Compound; Space group; Case; Method; Remark; Result
amorphous In-Zn oxide (In:Zn = 1:1); -; "O atom (bonded to 3 In and 1 Zn; 3.26 Å from the defect) at an O vacancy holding one H (charge -1; as H on metal; the missing O was bonded to 1 In and 2 Zn; nearest metals Zn at 1.8 Å, In at 2.4 Å, Zn at 2.4 Å, In at 3.4 Å and Zn at 3.7 Å)"; LAK on r2SCAN geometries; "such values missed their lab check; a learned potential made the glass; it may ionize in a larger cell; metals trap two of the electrons, and in HSE06 such forms are almost never as stable as charge +1; the sign means little, as η is near 1"; ¹⁷O NMR quadrupolar coupling parameter C_Q 2.48 MHz
TiB2; P6/mmm; Mg migration by the vacancy mechanism, on Ti's site, paired with a vacancy of Ti; r2SCAN meta-GGA; "this method missed its lab check; may not be converged with the cell's size"; Q at fixed vacancy concentration 5.92 eV